Calculated properties

Within G0W0@ωB97X-D3(BJ)//ωB97X-D3(BJ), gaseous RuCpH(CO)2 (name: dicarbonyl(cyclopentadienyl)hydridoruthenium) (remark: not checked against measurements) is found to have an E_B of occupied level 7 (numbered from the HOMO, degenerate levels grouped) of 13.7 eV, an E_B of occupied level 8 (numbered from the HOMO, degenerate levels grouped) of 14.2 eV, an E_B of occupied level 9 (numbered from the HOMO, degenerate levels grouped) of 14.6 eV, an E_B of occupied level 10 (numbered from the HOMO, degenerate levels grouped) of 15.2 eV, an E_B of occupied level 11 (numbered from the HOMO, degenerate levels grouped) of 15.5 eV and an E_B of occupied level 12 (numbered from the HOMO, degenerate levels grouped) of 15.5 eV.